We ran HSEsol on Cs2LaBr5 (Pnma) and found that its total magnetic moment per atom is 0.0 Bohr magnetons per atom.
We ran r²SCAN on LiMn7IrGe3 (Imm2) and found that its total magnetic moment per atom is 0.2 Bohr magnetons per atom.